| compound | space group | system | method | remark | result | experimental value |
|---|---|---|---|---|---|---|
| (100) GeSc2Te4 surface | I-4m2, no. 119 | film 8.7 angstroms in thickness | DFT-PBEsol | - | surface energy 0.4 J/m2 | - |
| (100) orthorhombic PtSi surface | - | film 8.4 angstroms in thickness | DFT (LDA) | - | work function 5.2 eV | PtSi (Pnma): work function = 5.4 eV (approximate mid-value of reported values) |
| (11-20) YAl2Si2 surface | P-3m1, no. 164 | film 10.4 angstroms in thickness | r2SCAN+SOC | doubtful: it includes the strain energy of another functional's geometry | surface energy 1.2 J/m2 | - |
| Mg2SnS3 | P-3m1, no. 164 | - | DFT-PBEsol | - | formation energy -1.1 eV/atom | - |